Within r2SCAN meta-GGA, trigonal Cu-Al compound Cu2Al7 in P-31m (remark: doubtful) is found to have a phonon contribution to the basal-plane electrical resistivity at room temperature of 5.115 μΩ-cm and a λ of 0.387. Within DFT (PBEsol), HfZr2C2 in R-3m (on the lattice of HfTi2C2) is found to have a phonon contribution to the basal-plane electrical resistivity at room temperature of 14.27 μΩ-cm, a phonon-limited resistivity along the c axis at room temperature of 18.68 μΩ-cm, a λ of 0.174 and a 300 K electron mean free path of 13.31 nm. tetragonal Ti-Pd compound TiPd3 in I4/mmm was studied in DFT (PBEsol), where its phonon contribution to the basal-plane electrical resistivity at room temperature equals 18.89 μΩ-cm, its phonon-limited resistivity along the c axis at room temperature equals 14.05 μΩ-cm, its λ equals 0.219 and its 300 K electron mean free path equals 9.897 nm. hexagonal Sc2Si (scandium silicide) in P-62m was studied in DFT (PBEsol) (remark: doubtful), where its phonon contribution to the basal-plane electrical resistivity at room temperature equals 110.2 μΩ-cm, its phonon-limited resistivity along the c axis at room temperature equals 140.6 μΩ-cm, its λ equals 0.314 and its 300 K electron mean free path equals 1.956 nm.